Computed values

Task: estimate the r²SCAN with HSE06 band edges result for a missing O atom (v$_\text{O}$) in SrNb$_4$O$_{11}$ (P6$_3$22) (atomic position 12i: 0.06, 0.44, 0.65) (remark: further charges may be stable).
Answer: 300 K emission peak width (FWHM) for capture of a VBM hole by the +1 charge state 0.58 eV